Computed values

| crystal | case | functional | remark | C_Q (e²qQ/h) of ¹⁷O [MHz] | electric-field-gradient (EFG) asymmetry η |
|---|---|---|---|---|---|
| InGaZnO$_{4}$ in a low-density amorphous state at 5.24 g/cm³ | O atom (bonded to 1 Ga and 2 Zn; 3.46 Å from the defect) at interstitial H (charge +1; as a hydroxyl; nearest metals Ga at 2.4 Å, Zn at 2.5 Å, Ga at 2.7 Å, Ga at 3.4 Å and Zn at 3.5 Å) | r²SCAN | such values missed their lab check; a learned potential made the glass | 5.02 | 0.10 |